DFT results

formula, system, functional, remark, result
CH2N(ads) → CH2(ads) + N(ads) on Al/Cu-terminated η2-CuAl(001) in the b < c < a axis setting, -, rev-vdW-DF2, not checked against measurements, reaction energy (each species adsorbed separately) 0.07 eV
surface step Co(CO)2(ads) → Co(CO)(ads) + CO(ads) on Al/Co-terminated CoAl(110) with a preadsorbed CO coverage of 6.6 nm⁻², 0.91 nm² surface supercell, r2SCAN+rVV10//rev-vdW-DF2, "this method puts whole depositions too far uphill; the energy of spin polarization is rev-vdW-DF2's; the program warned about an electronic state; the layer rearranges into a higher form than its reference, and a lower one may exist; the slab's lower magnetic state isn't used", reaction energy (each species adsorbed separately) 0.24 eV
"bare Ge(100)-p(2×2), buckled-dimer reconstruction", "reaction Si2Cl6 → SiCl3* + SiCl3* (dissociative adsorption; SiCl3 = trichlorosilyl), surface cell area 1.28 nm²", HSE06-D3(BJ)//r2SCAN+rVV10, not checked against measurements, reaction energy (from the separated reactants to the product) -2.79 eV
Si2H6 decomposition (Si2H6* → 2 SiH3*) on Si-terminated (111) C54-TiSi2 predosed with 1.7 C6H6 per nm², 1.82 nm² surface supercell, r2SCAN+rVV10//rev-vdW-DF2, not checked against measurements; an adsorbed state may be short-lived; it may split as it lands, reaction energy (each species adsorbed separately) -0.35 eV
"hydroxylated ZrO2(001) of the monoclinic phase, with 7.5 bridging OH groups per nm²", "reaction O-H* + SiH3(NiPr2) → O-SiH3* + HNiPr2 (first ligand exchange), 1.07 nm² surface cell", RPBE//r2SCAN+rVV10, not checked against measurements, "reaction energy (from the separated reactants to the separated products, at the best site found) -0.64 eV"
reaction Sc(cyclo[CCHCHCHCH])* → Sc* + cyclo[CCHCHCHCH]* on Sc/Si-terminated ScSi(010) (axes c < a < b), -, rev-vdW-DF2, this method puts whole depositions too far uphill, reaction energy (each species adsorbed separately) 1.41 eV
(101) surface of α-cristobalite SiO2 with 4.9 Q³ silanols per nm², "reaction O-SiH2(NHtBu)* + MeOH → O-SiH2(OMe)* + tBuNH2 (co-reactant's ligand exchange; following O-H* + SiH2(NHtBu)2 → O-SiH2(NHtBu)* + tBuNH2; the grafted Si is bonded to one O of the surface), 1.63 nm² surface cell", RPBE//r2SCAN+rVV10, not checked against measurements; the by-product is still bonded, "reaction energy (from the separated reactants to the adsorbed products, before desorption) 0.35 eV; desorption energy of the gaseous product -0.83 eV"
clean GaN(10-10), "reaction NH3(g) → NH2* + H* (dissociative adsorption; NH2 goes to the B atom and H to the N atom) at two bonded surface atoms (bare B and bare N), 1.32 nm² cell", RPBE//r2SCAN+rVV10, not checked against measurements, reaction energy (from the separated reactants to the product) -0.58 eV
reaction Al(iPr-amd)Cl2* → Al(iPr-amd)Cl* + Cl* on Al/Cu-terminated θ-CuAl2(101), "iPr-amd: N,N'-diisopropylacetamidinate", rev-vdW-DF2, this method puts whole depositions too far uphill, reaction energy (each species adsorbed separately) -0.26 eV
"SiH3CH3* → SiH2CH3* + H* on I-precovered, Si-terminated TaSi2(10-12) (6.5 I/nm²)", 1.53 nm² surface supercell, RPBE//rev-vdW-DF2, not checked against measurements; the surface itself rearranges; an adsorbed state may be short-lived; the search may have missed a lower arrangement of the layer, reaction energy (each species adsorbed separately) 1.61 eV
the reaction (EtCp)* → cyclo[C(CHCH3)CHCHCHCH]* + H* on Rh(100), -, rev-vdW-DF2, not checked against measurements, reaction energy (each species adsorbed separately) -0.44 eV
*TiI4 + *SiI3 → *TiI3 + *SiI4 on the mixed Si/Ti-terminated Ti5Si3(0001) surface, -, RPBE//rev-vdW-DF2, this method puts whole depositions too far uphill; the program warned about an electronic state, reaction energy (each species adsorbed separately) 0.68 eV
GaN(10-10) at zero adsorbate coverage, "etch step *GaCl + Cl2(g) → *GaCl-Cl + Cl (on 1 N), where Cl is shared with Ga (Cl2 splitting its Cl-Cl bond; once the site has reacted with 1 Cl2), surface unit cell of 0.99 nm²", RPBE//r2SCAN+rVV10, not checked against measurements; other bonds change too; the product is barely a minimum; the product isn't quite the equation's, reaction energy (from the separated reactants to the product) -1.37 eV
Si0.5Ge0.5(100)-2×1 with one H saturating the dangling bond of each dimer atom, "etch step (*Ge)2(*SiH)Ge• + HF(g) → (*Ge)2(*SiH)GeF + H(g) (the dangling bond taking F from HF), 1.22 nm² supercell", rev-vdW-DF2//r2SCAN+rVV10, not checked against measurements; one random arrangement of the alloy, reaction energy (from the separated reactants to the separated products) 1.25 eV
the reaction Zr(N(CH3)2)4* → Zr(N(CH3)2)3* + N(CH3)2* on Al-terminated D023-ZrAl3(110), -, RPBE//rev-vdW-DF2, this method puts whole depositions too far uphill, reaction energy (each species adsorbed separately) -1.29 eV
As2Se3 with an amorphous structure, "reaction As-Se + NH3 → As-NH2 + H-Se of one molecule with one As-Se bond, at one As–Se–As bridge of 91° chosen for a low-energy transition state and product, scissile bond 2.43 Å, 3 Se around the attacked As, 2 As around the leaving Se", PBE0-D3(BJ) on r2SCAN+rVV10 geometries, the same calculation in r2SCAN+rVV10 missed its lab check on reaction energies; a learned potential made the glass, "reaction energy (from the free gas and the empty glass, negative if favourable) 0.29 eV"